Computed values

compound; symmetry; system; method; remark; result
w-AlN; -; Mg_Al–Zn_Al, charge 0, spin 1, about Cs symmetry, nucleus: Zn with 4 N at 1.93 to 2.13 Å, part of the defect, 2.06 Å from the atom with the most spin; DD-PBE0 on HSE06 geometries; -; "zinc-67 nuclear quadrupole coupling constant (NQCC) -40.4 MHz; local spin population from Voronoi analysis 0.103 electrons"
monoclinic HfO2; -; Ba_Hf–Ti_Hf, charge -3, spin 1/2, about C1 symmetry, nucleus: Ba with 8 O at 2.39 to 3.37 Å, part of the defect, 3.64 Å from the atom with the most spin; DD-PBE0 on HSE06 geometries; -; "¹³⁷Ba nuclear quadrupole coupling constant 100 MHz; local spin population from Voronoi analysis 0.000 electrons"
alpha-quartz SiO2; -; Al_Si–K_i, charge +1, spin 1/2, about C1 symmetry, nucleus: Al with 4 O at 1.68 to 1.79 Å, part of the defect, 1.79 Å from the atom with the most spin; r2SCAN on HSE06 geometries; HSE06, which gave the structure, may spread the hole too far; "²⁷Al CQ 13.1 MHz; local spin population from Voronoi analysis -0.012 electrons"
InGaZnO4; P2/m; Hf_In–V_Ga, with its cations ordered, on the In site with 6 O neighbours at a mean 2.19 Å, net spin 2 μB at charge 0 and 1 μB at charge -1; HISS; "one charge is never the lowest (negative U); such values missed their lab check"; emission FWHM at 0 K for electron capture in charge state 0 0.52 eV
an extra Ge atom in amorphous TaB2; -; relaxed from the largest voids, mean over sites; RPBE on r2SCAN geometries; "not checked against measurements; a learned potential made the glass"; formation energy in the Ge-rich limit (bulk Ge reference) 1.83 eV
bare Ir(111); -; "Cl atom (bonded to 3 Ir of the surface; one of 2 alike) of the adsorbed product of the step WCl4* → WCl3* + Cl* (earlier: WCl5 dissociates at its bond to Cl), coverage 0.98 per nm²"; r2SCAN ΔSCF on r2SCAN+rVV10 geometries; "not checked against measurements; the product may have lower forms"; "ΔBE(Cl 2p3/2) vs. Cl bonded to H in HCl(g) (adsorbate-free surface work function Φ added) -3.24 eV; Cl 2p3/2 BE shift, initial-state part (adsorbate-free surface WF added, reference: Cl bonded to H in gas-phase HCl) 1.55 eV; Cl 2p3/2 BE shift due to final-state effects, referenced to Cl bound to H in HCl vapor (WF of the adsorbate-free surface added to the BE) -4.79 eV"
polar orthorhombic (Pca21) ZrO2 with Ho on 6.25% of the cation sites and compensating vacancies on 1.56% of the O sites; -; stress-free, one quasi-random Zr30Ho2O63 cell, single domain, axis 1 the long one and 3 along the polarization as counted from fluorite; DFT-HSE06; not checked against measurements; "piezoelectric coefficient d33 -1.4 pm/V; piezoelectric coefficient d31 -3.3 pm/V; piezoelectric coefficient d32 -2.7 pm/V; piezoelectric coefficient d15 -3.6 pm/V; piezoelectric coefficient d24 7.5 pm/V; d33,f of a substrate-clamped film along the c axis -3.15 pm/V"
aqueous HCl + TiF3(OSi(OH)3) reaction that gives Si(OH)4 + TiF3Cl; -; undissociated molecules at 1 mol/L in pure water, no explicit solvent; r2SCAN-D4/SMD//B3LYP-D4; checked against only a few measurements; reaction free energy at 25 °C -5.1 kJ mol⁻¹
a single Ag adatom on Mo(110), with half a layer of O in threefold hollows (2×1); -; unreacted with the surface; DFT-PBEsol; the same calculation in r2SCAN+rVV10 missed its lab check; energy required to remove the adatom from the surface to vacuum as a free atom 2.33 eV
amorphous Ga2O3; -; O atom (bonded to 3 Ga at 1.86 to 2.02 Å), defect-free, quenched sample 8; DFT-r2SCAN; "such values missed their lab check; a learned potential made the glass"; "¹⁷O quadrupolar coupling constant C_Q 4.91 MHz; EFG tensor asymmetry 0.43"
zircon-type HfSiO4; -; Al_Si–Si_Hf, charge 0, spin 1/2, about C1 symmetry, nucleus: O with 2 Si at 1.64 to 1.93 Å and 1 Hf at 2.19 Å, 2.48 Å from the atom with the most spin; r2SCAN on HSE06 geometries; "a lower, rearranged state exists; in a test radical the isotropic part was over 25% off the all-electron value"; "¹⁷O A_iso -10.8 MHz; axial component of the ¹⁷O hyperfine tensor, (A∥ − A_iso)/2 -2.86 MHz"
amorphous In-Ga-Zn oxide (In:Ga:Zn = 1:3:2); -; "O atom (bonded to 2 Ga and 2 Zn; 2.59 Å from the defect) at interstitial H (charge +1; as a hydroxyl; nearest metals Ga at 2.3 Å, Zn at 2.4 Å, Zn at 2.5 Å, Zn at 2.7 Å and Ga at 2.9 Å)"; DFT-r2SCAN; "not checked against measurements; a learned potential made the glass; includes a lasting rearrangement of the glass; without the cell's charged background, about 0.2 eV higher per unit of positive charge; with the core hole its sign may differ"; "O 1s binding energy shift without final-state effects, relative to the O average in the defect-free film 0.67 eV; change in the atom's initial-state O 1s binding energy on introducing the defect 0.21 eV"